[RPBE//rev-vdW-DF2] decomposition of adsorbed Rh(CH2CHCH2)(CO)2 to adsorbed Rh(CO)2 and CH2CHCH2 over the rhodium (211) surface with 1.9 preadsorbed CH2CHCH2 per square nanometer, 1.07 nm² of surface per periodic cell (remark: the layer rearranges into a higher form than its reference, and a lower one may exist; the clean surface was searched harder than the layer; the clean surface's value is doubtful): transition-state destabilization relative to the clean surface, both energies referenced to the gas (positive = less stable) = 1.61 eV